Calculated properties

r²SCAN gives tetragonal Ca3Cu2O4Br2 (space group I4/mmm, no. 139) a current spin polarization P (majority minus minority) of 0.0 %, a lowest Drude plasma frequency in any crystal direction of 0.07 eV, an intraband plasma frequency maximised over crystal directions of 3.67 eV, a resistivity × mean free path (ρλ) of 34.9 10⁻¹⁶ Ω m², a ρλ along the best axis of 23.3 10⁻¹⁶ Ω m² and an rms electron velocity at the Fermi level of 6.33 10⁵ m/s.

Boltzmann equation in PET-OMAD, on a structure that the potential relaxed and DFT didn't predicts that rhombohedral silver tantalate (AgTaO3) (space group R-3c, no. 167) (temperature: 300) has an average lattice thermal conductivity at room temperature from the Boltzmann transport equation with a machine-learned potential of 4.53 W/m-K, a κL along the highest-κL direction (BTE, MLIP, 300 K) of 4.89 W/m-K, a lowest principal lattice thermal conductivity (LTC) at room temperature from a phonon BTE calculation with a machine learning potential (MLP) of 4.35 W/m-K, a ratio of maximum to minimum directional lattice thermal conductivity at room temperature from the Boltzmann transport equation with a machine learning interatomic potential of 1.12, an isotopically pure mean κL at room temperature (MLIP, BTE) of 4.54 W/m-K and a MLIP-predicted mean relative line width of the phonon modes at room temperature from the Peierls-Boltzmann equation of 4.7 %.

r²SCAN gives UScC2 (space group R-3m) a magnetization M of 0.00 μ_B/atom.

r²SCAN predicts that monoclinic ordered TlI1.5Br0.5 (space group C2/m, no. 12) has a high-frequency relative permittivity of 6.58.

r²SCAN predicts that orthorhombic BeTeO4 (space group C2221, no. 20) has a V/N of 14.0 Å³ per atom.

HSE06 gives orthorhombic KSc2F7 (space group Cmmm, no. 65) a magnetization M of 0.00 μ_B/atom.

r²SCAN predicts that La3NiN3 (space group P4/mmm) has a V/N of 17.6 Å³ per atom.

r2SCAN, of the electrons alone, at long wavelengths predicts that orthorhombic ordered Rb0.8K1.2TlCl3 (space group Immm, no. 71) has a double refraction of 0.056 and a n of 1.684.

time-dependent r2SCAN gives monoclinic Co8S9Cl60 (space group P2, no. 3) a main peak position of the TDDFT energy-loss function of 23.5 eV.

r²SCAN gives zincblende beryllium polonide (space group F-43m, no. 216) a bulk modulus K of 51 GPa.

r²SCAN predicts that monoclinic Mn7CuSi13 (space group Cc, no. 9) (remark: without LO-TO splitting) has an ω_max(Γ) of 569 cm^-1.

PBEsol, Reuss's bound at 300 K predicts that hexagonal Re3C (space group P63/mmc, no. 194) has a bulk modulus in the Reuss approximation at room temperature calculated with the PBEsol functional of 393.9 GPa.

optB86b-vdW predicts that tetragonal TlPbTe2Cl2 (space group P4mm, no. 99) has an enthalpy of formation of -0.75 eV per atom.

r²SCAN predicts that tetragonal sodium orthoniobate (Na3NbO4) (space group I-42m, no. 121) (remark: without LO-TO splitting) has an ω_max(Γ) of 816 cm^-1.

BEEF-vdW gives tetragonal TlY2Te6 (space group I4/mmm, no. 139) (compare: elements) an energy of formation ΔEf at the BEEF-vdW level of -0.825 eV per atom and a σ(ΔEf) over the BEEF-vdW ensemble of 0.143 eV per atom.

r2SCAN+rVV10 predicts that rhombohedral Sc3In3SnSe7 (space group R3, no. 146) (remark: without LO-TO splitting) has an ω_max(Γ) of 265 cm^-1.

r²SCAN gives trigonal Tc2Al2Ge (space group P-3m1, no. 164) a magnetization M of 0.20 μ_B/atom.

crystal optics for second-harmonic generation (r2SCAN's bands, shifted to HSE06's gap) predicts that trigonal AcGaTeO6 (space group P312, no. 149) (wavelength: 1064) has a Δn at 1064 nm of 0.041 and a minimum phase-matchable second-harmonic wavelength λSH of 401 nm.

HSE06 gives clinopyroxene CaZnGe2O6 (space group C2/c, no. 15) a magnetization M of 0.00 μ_B/atom.

r²SCAN predicts that BaI4 (space group Cm) has a theoretical energy band gap of 2.05 eV.

r²SCAN predicts that orthorhombic stannous sulfate (SnSO4) (space group Pnma, no. 62) has a high-frequency relative permittivity of 3.18, a min ω_opt(Γ) of 23 cm^-1 and a frequency of the highest optical mode at the Γ point (LO–TO splitting included) of 1249 cm^-1.

r2SCAN+rVV10 gives rhombohedral ordered CsSn0.5Ge0.5Br3 (space group R3m, no. 160) (remark: without LO-TO splitting) an ω_max(Γ) of 181 cm^-1.

r2SCAN, of the electrons alone gives KBe4As3 (space group P4/mmm) a n of 2.762.

HSE06 gives tetragonal BiHgO2I (space group P4mm, no. 99) a theoretical energy band gap of 2.51 eV.